Simulation summary

Formula, Space group, Case, Functional, Result, experimental value
La10Sn4O3, I4/mmm, -, r2SCAN, mass density 6.80 g/cm³; formation energy with respect to competing phases 23 meV per atom; cohesion energy 5.17 eV atom⁻¹; electronic density of states at the Fermi level N(E_F) 0.87 per eV per atom, -
tetragonal Hf3Tl, "I4/mmm, no. 139", -, r2SCAN, mass density 14.07 g/cm³; formation energy with respect to competing phases -5 meV per atom; cohesion energy 5.37 eV atom⁻¹; electronic density of states at the Fermi level N(E_F) 0.58 per eV per atom, -
monoclinic ZrCd7Sb16, "C2, no. 5", -, r2SCANh, mass density 6.20 g/cm³; formation energy with respect to competing phases 120 meV per atom, -
orthorhombic ZrMnAs, "Pnma, no. 62", -, r2SCAN+rVV10, mass density 7.48 g/cm³; formation energy with respect to competing phases 4 meV per atom; cohesion energy 5.06 eV atom⁻¹; electronic density of states at the Fermi level N(E_F) 0.60 per eV per atom, -
triclinic Y2Te5O13, "P-1, no. 2", -, r2SCAN, mass density 5.45 g/cm³; formation energy with respect to competing phases -3 meV per atom; cohesion energy 4.68 eV atom⁻¹, -
tetragonal CaZn2AlSi, "I4mm, no. 107", -, r2SCAN, mass density 4.05 g/cm³; formation energy with respect to competing phases 41 meV per atom; cohesion energy 2.99 eV atom⁻¹; electronic density of states at the Fermi level N(E_F) 0.19 per eV per atom, -
vacancy-ordered double perovskite Rb2ZrCl6, "Fm-3m, no. 225", -, r2SCAN+rVV10, mass density 3.10 g/cm³; formation energy with respect to competing phases -133 meV per atom; cohesion energy 4.07 eV atom⁻¹, density = 2.94 g/cm³ (298 K)
ScNiC2, P4/nmm, -, r2SCAN, mass density 5.22 g/cm³; formation energy with respect to competing phases 19 meV per atom; cohesion energy 6.35 eV atom⁻¹; electronic density of states at the Fermi level N(E_F) 0.42 per eV per atom, -
tetragonal Mg4VO5, "I4/m, no. 87", -, r2SCAN+rVV10, mass density 4.03 g/cm³; formation energy with respect to competing phases 25 meV per atom; cohesion energy 5.50 eV atom⁻¹, -
Sc3C, P-3m1, -, r2SCAN, mass density 3.10 g/cm³; cohesion energy 5.33 eV atom⁻¹; electronic density of states at the Fermi level N(E_F) 0.578 per eV per atom, -
CaZn2Sb2, P-3m1, -, r2SCAN, mass density 5.40 g/cm³; formation energy with respect to competing phases -42 meV per atom; cohesion energy 2.58 eV atom⁻¹, -
hexagonal Ti3ZnC2, "P6_3/mmc, no. 194", -, r2SCAN, mass density 5.14 g/cm³; formation energy with respect to competing phases 31 meV per atom; cohesion energy 5.90 eV atom⁻¹; electronic density of states at the Fermi level N(E_F) 0.33 per eV per atom, -
monoclinic Sc3NiSi3, "C2/m, no. 12", -, PBEsol, mass density 4.04 g/cm³; formation energy with respect to competing phases -2 meV per atom; electronic density of states at the Fermi level N(E_F) 0.49 per eV per atom, -
cubic K6OTe2, "Fm-3m, no. 225", -, r2SCAN+rVV10, mass density 2.85 g/cm³; formation energy with respect to competing phases 22 meV per atom; cohesion energy 2.70 eV atom⁻¹, -
trigonal Zr36N, "P-3m1, no. 164", spin-unpolarized, r2SCAN, mass density 6.44 g/cm³; cohesion energy 5.77 eV atom⁻¹; electronic density of states at the Fermi level N(E_F) 0.69 per eV per atom, -
NaCl-type ScBi, -, -, r2SCAN+rVV10, mass density 7.88 g/cm³; formation energy with respect to competing phases 6 meV per atom; cohesion energy 4.24 eV atom⁻¹; electronic density of states at the Fermi level N(E_F) 0.16 per eV per atom, -
trigonal HfTe2, "P-3m1, no. 164", -, vdW-DF3-opt2, mass density 8.11 g/cm³; formation energy with respect to competing phases -89 meV per atom; electronic density of states at the Fermi level N(E_F) 0.29 per eV per atom, -
Sb3AsSe6, R3, -, r2SCAN, mass density 4.44 g/cm³; formation energy with respect to competing phases 42 meV per atom; cohesion energy 2.78 eV atom⁻¹, -
trigonal Cu2CdS2, "P-3m1, no. 164", -, r2SCAN+rVV10, mass density 6.15 g/cm³; formation energy with respect to competing phases 70 meV per atom; cohesion energy 3.52 eV atom⁻¹, -
hexagonal BaGe3SiO9, "P-6c2, no. 188", -, r2SCAN, mass density 4.62 g/cm³; formation energy with respect to competing phases 58 meV per atom; cohesion energy 5.43 eV atom⁻¹, -
triclinic In2SiS3, "P-1, no. 2", -, r2SCAN+rVV10, mass density 3.91 g/cm³; formation energy with respect to competing phases 90 meV per atom; cohesion energy 3.79 eV atom⁻¹, -
Ga5GeSb3Te, P1, -, r2SCAN+rVV10, mass density 5.52 g/cm³; formation energy with respect to competing phases 6 meV per atom; cohesion energy 3.22 eV atom⁻¹, -
tetragonal RuBe8Sn3Si4P16, "I-4, no. 82", -, r2SCAN, mass density 3.30 g/cm³; formation energy with respect to competing phases 80 meV per atom; cohesion energy 4.06 eV atom⁻¹, -
monoclinic Pd8Al2Sb, "C2/m, no. 12", -, r2SCAN, mass density 10.11 g/cm³; formation energy with respect to competing phases 27 meV per atom; cohesion energy 4.46 eV atom⁻¹; electronic density of states at the Fermi level N(E_F) 0.37 per eV per atom, -